First-principles data

| formula | space group | theory | mean atomic volume [A^3/atom] |
|---|---|---|---|
| LaTa8N | P4/nmm, #129 | r²SCAN | 19.0 |
| LiCrPO4 | P21/m | r²SCAN+U+rVV10 | 10.3 |